Simulation summary

MgCdGe2P4 in #82 / the Wannier-Mott model (on r²SCAN's masses and permittivity) (remark: by the Wannier-Mott model) / computed exciton binding energy included in the optical gap 0.04 eV
ordered GeSe0.5S0.5 in #11 / the Wannier-Mott model (on r²SCAN's masses and permittivity) (remark: by the Wannier-Mott model) / computed exciton binding energy included in the optical gap 0.02 eV